When Bi2O9SrTa2 (space group Cmc21, orthorhombic) is calculated with r2SCAN+rVV10, the single-layer electron affinity is 2.18 eV, the layer height h from lowest to highest nucleus is 12.51 Å, the centre-to-centre layer separation in the crystal is 15.00 Å and the shortest interlayer contact is 2.88 Å.

We ran r2SCAN+rVV10 on Bi2Se5Sr2 (space group P-3m1, trigonal) and found that its single-layer electron affinity is 4.92 eV, its layer height h from lowest to highest nucleus is 14.20 Å, its monolayer strain on release from the crystal is -0.3 %, its centre-to-centre layer separation in the crystal is 16.91 Å and its shortest interlayer contact is 3.69 Å.

We ran r2SCAN+rVV10 on BrO2SbZn (space group P21/m, monoclinic) and found that its single-layer electron affinity is 3.77 eV, its layer height h from lowest to highest nucleus is 6.03 Å, its centre-to-centre layer separation in the crystal is 6.64 Å and its shortest interlayer contact is 3.39 Å.

When Ag2Br6Re (space group R-3, rhombohedral) is calculated with r2SCAN+rVV10, the single-layer electron affinity is 4.99 eV, the layer height h from lowest to highest nucleus is 2.99 Å, the centre-to-centre layer separation in the crystal is 5.90 Å and the shortest interlayer contact is 3.73 Å.